Calculated properties

Formula & Space group & System & Functional & Remark & Result \\
\hline
Sc$_2$Pt$_2$Ga$_3$Si & Cm & - & r2SCAN meta-GGA & - & computed energy gap including spin-orbit interaction 0.00 eV \\
CsNiPuS$_3$ & Cmcm & - & r2SCAN+rVV10 & - & absolute value of the spin moment μ$_S$ at the Ni site (SOC included) 1.02 μ_B; absolute value of the spin moment μ$_S$ at the Pu site (SOC included) 4.01 μ_B; total spin magnetic moment with spin-orbit coupling 2.85 μB per formula unit \\
CoIn & P6/mmm & - & r2SCAN meta-GGA & - & magnetic moment per atom 0.80 μB/atom \\
La4PdSe2S & P2/m & - & r2SCAN+rVV10 & - & 5d orbital population per La atom (occupied states) 2.1; lanthanum 5d band centre (filled states only, Fermi level at zero) -2.75 eV; 4f orbital population per La atom (occupied states) 0.2; lanthanum 4f band centre (filled states only, Fermi level at zero) -2.65 eV; 4d orbital population per Pd atom (occupied states) 9.2; palladium 4d band centre (filled states only, Fermi level at zero) -3.52 eV \\
Y$_2$MnZnC & P4/mmm & - & r2SCAN meta-GGA & - & 4d orbital population per Y atom (occupied states) 2.3; yttrium 4d band centre (filled states only, Fermi level at zero) -2.04 eV; 3d orbital population per Mn atom (occupied states) 5.5; manganese 3d band centre (filled states only, Fermi level at zero) -2.87 eV; 3d orbital population per Zn atom (occupied states) 9.9; zinc 3d band centre (filled states only, Fermi level at zero) -7.09 eV \\
K3CePu2S6 & C2/m & - & r2SCAN+rVV10 shifted to the HSE06 gap & - & RI at 589 nm (close to the ab-plane normal) 2.02; n(589 nm) at 4° from the a axis 2.25; index of refraction for b-polarized light (589 nm) 2.28 \\
YRhInGa4 & P4/mmm & - & r2SCAN meta-GGA & - & yttrium 4d density of states at the Fermi energy per eV per yttrium atom 0.31; rhodium 4d density of states at the Fermi energy per eV per rhodium atom 0.28; indium 5s density of states at the Fermi energy per eV per indium atom 0.017; indium 5p density of states at the Fermi energy per eV per indium atom 0.15; gallium 4s density of states at the Fermi energy per eV per gallium atom 0.044; gallium 4p density of states at the Fermi energy per eV per gallium atom 0.19 \\
Sc$_2$Ir$_6$C & Fm-3m & - & r2SCAN meta-GGA & - & Fermi-level DOS including spin-orbit effects 0.31 per eV per atom; binding energy per atom relative to free atoms (SOC included) 6.63 eV atom⁻¹ \\
NaTiBr$_4$ & P2/m & - & r2SCAN+U+rVV10 shifted to the HSE06 gap & - & static refractive index n(0) 1.93; optical permittivity ε$_{opt}$ 3.74; 589 nm refractive index 2.01; optical birefringence (λ → ∞) 0.146; optical birefringence at 589 nm 0.188; Abbe number 15 \\
Cu$_2$HfSe$_3$ & P2$_1$/m & - & r2SCAN+rVV10 & - & valence-band density-of-states effective mass 3.9 m_0; effective density of states in the valence band at 300 K 1.9e+20 per cm³; VB1–VB2 splitting 0.52 eV \\
Ag$_4$GeSb$_3$Te$_8$ & R-3m & - & r2SCAN+rVV10 & - & 4d orbital population per Ag atom (occupied states) 9.9; silver 4d band centre (filled states only, Fermi level at zero) -4.47 eV; 4s orbital population per Ge atom (occupied states) 1.9; germanium 4s band centre (filled states only, Fermi level at zero) -7.48 eV; 4p orbital population per Ge atom (occupied states) 2.2; 5s orbital population per Sb atom (occupied states) 1.9 \\
FePd$_5$Cu$_6$ & Immm & - & r2SCAN meta-GGA & - & magnetic moment on the iron atom 3.46 μ_B \\
TlCuScCl6 & C2 & - & r2SCAN+rVV10 & - & electron effective mass at 4° from the normal to the bc plane 20 m_0; effective electron mass in the b direction 21 m_0 \\
GaCrNbO$_6$ & P4$_2$nm & - & r2SCAN+U & - & Curie temperature (Tc) 16 K; mean-field ordering temperature 20 K; paramagnetic Curie temperature θ$_p$ 20 K; magnon energy bandwidth 10 meV; spin stiffness D 24 meV Å²; micromagnetic exchange stiffness 0.21 pJ/m \\
C$_{10}$H$_9$ClN$_4$S & P-1 & - & r2SCAN+rVV10 & - & electron effective mass 6.80 m_0 \\
Ca2Pd12As7 & P-3 & - & r2SCAN meta-GGA & - & ΔH$_f$ -0.60 eV atom⁻¹ \\
NiPd$_2$Sn$_4$ & R-3m & tin-119 Mössbauer spectra & r2SCAN meta-GGA & - & ⟨δ⟩ relative to CaSnO$_3$ or SnO$_2$ 2.03 mm/s \\
LaAuO & P4/nmm & - & r2SCAN meta-GGA & - & band gap pressure coefficient -28.6 meV/GPa; computed bandgap volume deformation potential α$_V$ 2.27 eV; computed volume deformation potential of the minimum direct band gap 1.08 eV; B 79.4 GPa \\
Ca2NiPdSn4 & Amm2 & - & r2SCAN meta-GGA & - & computed energy gap including spin-orbit interaction 0.00 eV \\
CuMnIn$_2$Te$_4$ & I-42m & - & r2SCAN+rVV10 & metallic, and in good metals electrons carry most of the heat & B/G ratio 4.47; P-wave velocity V$_P$ 3.02 km s⁻¹; S-wave velocity V$_S$ 1.25 km s⁻¹; average sound velocity 1.42 km s⁻¹; Debye temperature T$_D$ 133 K; minimum lattice contribution to the thermal conductivity 0.31 W/(m·K) \\
PaHBr$_2$ & R3m & - & r2SCAN+rVV10 & - & L* 35; a* (CIELAB colour) 3; yellowness (b*) -11; CIELAB chroma C* 11 \\
Co$_8$Au & I4/mmm & - & r2SCAN meta-GGA & - & real part of the relative permittivity at 633 nm -12; Im(ε) at 633 nm 22 \\
BaV$_2$As$_2$ & I4/mmm & - & r2SCAN meta-GGA & - & 5p orbital population per Ba atom (occupied states) 6.0; barium 5p band centre (filled states only, Fermi level at zero) -13.93 eV; 3d orbital population per V atom (occupied states) 3.9; vanadium 3d band centre (filled states only, Fermi level at zero) -1.58 eV; 4s orbital population per As atom (occupied states) 1.7; arsenic 4s band centre (filled states only, Fermi level at zero) -11.03 eV \\
YScGe$_2$ & Pmc2$_1$ & - & r2SCAN meta-GGA & - & yttrium 4d density of states at the Fermi energy per eV per yttrium atom 0.56; scandium 3d density of states at the Fermi energy per eV per scandium atom 0.73; germanium 4s density of states at the Fermi energy per eV per germanium atom 0.011; germanium 4p density of states at the Fermi energy per eV per germanium atom 0.16 \\